Ar-doped Σ19 (116)[1-10] symmetric tilt grain boundary in bcc Mo, solute on the Mo site 0.9 Å away from the interface plane, boundary area of 0.61 nm² per solute atom by r2SCAN meta-GGA (remark: this method missed its lab check) => segregation energy ΔE_seg from a bulk Mo substitutional site (negative if bound) -2.85 eV